ordinary Si–O bond near the interface between the SiO<sub>2</sub> film and Si<sub>0.75</sub>Ge<sub>0.25</sub>(001) strained to match Si, 0.8 Å into the amorphous SiO2 from interface 1, total charge 0, reaction: among the atoms of Si-O + HCl, a step that breaks Cl-H and forms Si-Cl and O-H / HSE06 (remark: one path at one site in one model; not checked against measurements) / reaction energy (final less initial state) 1.18 eV
As dangling bond backed by two Ga and one As, near the Al<sub>2</sub>O<sub>3</sub>/As-terminated GaAs(001) interface, 1.2 Å into the GaAs from interface 1, the upper As-terminated (001) face of GaAs against Al2O3, total charge 0, reaction: As• + HF → As-F + H / LC-ωPBE (remark: one path at one site in one model; the dangling bond's spin starts on another atom; the released atom ends up bonded, not free; an end point may not be fully relaxed; the path dips below its start; the path dips below its end; not checked against measurements) / reaction energy (final less initial state) 1.12 eV
a Si dangling bond (backed by three C) near the interface of SiO2 on the polar faces of 4H-SiC (model 3), 0.6 Å into the 4H-SiC from interface 1, the Si face, (0001), of 4H-SiC against SiO2, total charge 0, reaction: Si• + H2O → Si-OH + H / LC-ωPBE (remark: one path at one site in one model; the released atom ends up bonded, not free; not checked against measurements) / reaction energy (final less initial state) -2.68 eV
a Ge dangling bond (backed by two Si and one Ge) near the interface of SiO2 on relaxed Si0.5Ge0.5(001), 0.9 Å into the Si0.5Ge0.5 from interface 1, total charge 0, reaction: Ge-H + H′2 → Ge-H′ + HH′ / HSE06 (remark: one path at one site in one model; this method missed its lab check) / reaction energy (final less initial state) 0.00 eV
Si dangling bond back-bonded to three O atoms near the SiO<sub>2</sub>/Si(110) interface, 4.3 Å into the amorphous SiO2 from interface 2, total charge 0, reaction: Si• + H2O → Si-OH + H / LC-ωPBE (remark: one path at one site in one model; an end point may not be fully relaxed; the path dips below its start; not checked against measurements) / reaction energy (final less initial state) -0.52 eV
regular Si-O bond near the interface of an amorphous SiO<sub>2</sub> film on β-Ga<sub>2</sub>O<sub>3</sub>(-201), 1.7 Å into the amorphous SiO2 from interface 1, total charge 0, reaction: Si-O + H2 → Si-H + H-O / RPBE (remark: one path at one site in one model; the bonds that change differ from those named; an end point may not be fully relaxed; the reactants have a lower arrangement; not checked against measurements) / reaction energy (final less initial state) -0.41 eV
O vacancy near the HfO<sub>2</sub>/SiO<sub>2</sub>/Si<sub>0.75</sub>Ge<sub>0.25</sub>(001) interface (Si<sub>0.75</sub>Ge<sub>0.25</sub> strained to Si), 2.6 Å into the amorphous SiO2 from interface 1, the upper (001) face of Si0.75Ge0.25 against SiO2, total charge 0, reaction: among the atoms of Si-Si + H2O, a step that breaks Si-H and O-H and forms Si-H and O-H / HISS (remark: one path at one site in one model; not checked against measurements) / reaction energy (final less initial state) -0.01 eV
an O vacancy near the interface of HfO2 on GaN(0001), 4.8 Å into the amorphous HfO2 from interface 1, the Ga face, (0001), of GaN against HfO2, total charge +1, reaction: H in the O vacancy → the vacancy + H on a nearby anion / HISS (remark: one path at one site in one model; not checked against measurements) / reaction energy (final less initial state) 2.17 eV